Q: What does DFT (PBEsol) give for CsCrTe2 in R3m (+0.5% biaxial strain in the (0001) plane)?
A: The a is 4.146 Å, the c is 25.22 Å, the ρ_calc is 5.838 g/cc, the average nearest-neighbor distance ⟨dNN⟩ is 2.990 Å, the d_min(Te–first shell) is 2.756 Å and the longest Te bond length in the first coordination shell is 2.764 Å.

Q: What does r2SCAN+D3(BJ) give for ReF6 in P-31m?
A: The volume per atom is 13.5 Å³ per atom.

Q: What does HSE06 hybrid DFT give for RbMgCrCl6 in P312 (spins ferromagnetic)?
A: The net magnetic moment μ is 0.33 Bohr magnetons per atom.

Q: What does r2SCAN meta-GGA give for BaMn2NP in Cmcm (remark: not the ground state; doubtful: it relaxed to a cell whose proportions differ from the given one's by over 8%)?
A: The volume per atom is 19.0 Å³ per atom.

Q: What does AK13 give for SrCaFeN2 in C2/m (-2.25% uniaxial strain along [100])?
A: The maximum local spin moment is 3.048 Bohr magnetons.

Q: What does DFT (PBEsol) give for WRh7 in Fm-3m?
A: The calculated band gap is 0.00 eV.

Q: What does v2-sregTM give for CdMgSTe in I-4m2 (at 2 GPa) (remark: doubtful: the average over energy may be far from the value at the Fermi level itself, and can even change the other way)?
A: The density of states within about 0.2 eV of the Fermi energy is 0.058 states/eV per atom.

Q: What does r2SCAN+D3(BJ) give for C5H8N4O4 in Cc (at 4 GPa)?
A: The calculated direct band gap is 3.548 eV.

Q: What does DFT (PBEsol) give for Ba2Mg4Cu2ZnCd in P4mm?
A: The volume per atom is 24.8 Å³ per atom.

Q: What does SevenNet-0 (machine-learned potential) give for BaSrSn2H12 in R-3m?
A: The formation energy from the elements is -0.10 eV atom⁻¹.

Task: estimate the HSEsol result for V2GaC MAX phase (+2.4% biaxial strain in the (10-10) plane).
Answer: calculated band gap 0.00 eV

Task: estimate the vdW-DF2 result for BaCa3Mg4Bi4H4 in I4mm.
Answer: calculated direct band gap 0.399 eV

Task: estimate the r2SCAN meta-GGA result for PbTiGeO5 in C2/c (at 8 GPa).
Answer: optical absorption threshold at 10 per micron 3.015 eV, 589 nm reflectivity 18.45 %, real refractive index (589 nm) 2.506, k (589 nm) 0.000, real refractive index (193 nm) 2.177 and k (193 nm) 1.140

Task: estimate the r2SCAN-L result for Co7Ag in Fmm2 (remark: doubtful: it includes the strain energy of another functional's geometry).
Answer: formation energy from the elements 0.23 eV atom⁻¹

Q: What does DFT (PBEsol) give for AgNi2VS4 in P-42m (-1% biaxial strain in the (001) plane)?
A: The average in-plane stress (tensile positive) is -1.058 GPa.

Q: What does r2SCAN meta-GGA give for PtSbSe in P213?
A: The bulk modulus B0 is 108 GPa.

Task: estimate the r2SCAN meta-GGA result for Nb3Al2Mo4 in P-3m1 (-3% uniaxial strain along [1-100]).
Answer: volume per atom 16.2 Å³ per atom

Q: What does r2SCAN meta-GGA give for Sn4Ge2Se3Te3 in P2/m (+1% biaxial strain in the (001) plane)?
A: The longest Sn bond length in the first coordination shell is 3.176 Å and the εzz (z normal to the (001) plane) is -0.903 %.

Task: estimate the r2SCAN meta-GGA result for CuGe2As3 in Imm2.
Answer: volume per atom 22.0 Å³ per atom

Task: estimate the r2SCAN meta-GGA result for Zn2Si2PSb2As in C2 (+1.5% biaxial strain in the (001) plane).
Answer: volume per atom 24.1 Å³ per atom

Q: What does r2SCAN0 give for Zr3TiS8 in R-3m (at 4 GPa)?
A: The calculated band gap is 1.65 eV.

Task: estimate the r2SCAN+D3(BJ) result for C6H6S6 in P21/c (at 3 GPa).
Answer: electron band mass 1.38 m0

Q: What does r2SCAN meta-GGA give for TiNiSi2 in P4/mmm?
A: The volume per atom is 12.6 Å³ per atom.

Task: estimate the BEEF-vdW result for Mg5Y in P4/mmm.
Answer: calculated band gap 0.00 eV

Q: What does DFT (PBEsol) give for RbAgC2 in P42/mmc (remark: doubtful: two programs disagree under PBEsol)?
A: The direction-averaged hole mass mh (harmonic mean) is 2.402 m0.

Q: What does r2SCAN meta-GGA give for BaSc2Te4O12 in P-1 (-1.2% uniaxial strain along [100])?
A: The median photon energy of the optical transitions is 7.774 eV, the E(ε) − E(0) is 0.635 meV/atom and the axial stress under uniaxial loading (tensile positive) is -0.912 GPa.

Task: estimate the r2SCAN meta-GGA result for UWB4 in Cmmm (+1% biaxial strain in the (001) plane) (remark: doubtful).
Answer: maximum local spin moment 1.802 Bohr magnetons, E(ε) − E(0) 2.997 meV/atom and average in-plane stress (tensile positive) 4.691 GPa

Task: estimate the DFT-LDA result for BaMnCO3F2 in P63/m (spins alternating (0001) planes).
Answer: maximum local spin moment 4.523 Bohr magnetons

Task: estimate the EAM (force field) result for Pt5Ni4Co in P4/mmm.
Answer: volume per atom 12.7 Å³ per atom

Task: estimate the HSE06 hybrid DFT result for In4Ga2P5As in P3m1 (+4.5% uniaxial strain along [1-100]).
Answer: a 4.218 Å, c 19.97 Å, ρ_calc 4.606 g/cc, average nearest-neighbor distance ⟨dNN⟩ 2.487 Å, d_min(Ga–first shell) 2.364 Å and longest Ga bond length in the first coordination shell 2.552 Å

Task: estimate the MACE-MPA-0 (machine-learned potential) result for Pt4Co4Ga in I4/mmm.
Answer: min. optical phonon freq. at Γ (imag. as negative) 89.64 cm⁻¹

Q: What does optPBE-vdW give for La3Ni2Sn7 in Cmmm (-0.8% uniaxial strain along [010])?
A: The density of states within about 0.4 eV of the Fermi energy is 0.453 states/eV per atom.